{"compound": "N on O's site in amorphous In-Zn oxide (In:Zn = 5:1)", "system": "at an O site originally bonded to In at 2.04 Å, In at 2.07 Å, In at 2.11 Å", "method": "HSE06", "remark": "a learned potential made the glass; not checked against measurements, and a related check on crystals missed; a single hole may be bound too weakly; one site in one model", "effective electron correlation energy (U) [eV]": 0.04}
{"compound": "CCHCHCCHCO(a) → CHCCHCHC(a) + CO(a) on the iridium (111) surface", "method": "optB88-vdW//rev-vdW-DF2", "remark": "the same calculation in rev-vdW-DF2 missed its lab check", "ETS − EIS, with the adsorbed reactant as initial state [eV]": 0.32}